Simulation summary

low-density amorphous structure of InGaZnO₄ at 5.24 grams per cubic centimetre, H atom (neighbours Zn at 1.65 Å (which has 3 O), Ga at 1.96 Å (3 O); nearest O at 2.52 and 2.55 Å) at an O vacancy holding one H (charge -1; as H on metal; the missing O was bonded to 2 Ga and 1 Zn; nearest metals Ga at 1.4 Å, Ga at 1.4 Å, Zn at 1.9 Å, Ga at 3.8 Å and In at 3.8 Å)
functional: LAK on r²SCAN geometries
remark: such values missed their lab check, which had only other elements; a learned potential made the glass; metals trap two of the electrons, and in HSE06 such forms are almost never as stable as charge +1
quadrupole coupling C_Q of ²H: 0.042 MHz
field-gradient asymmetry η: 0.57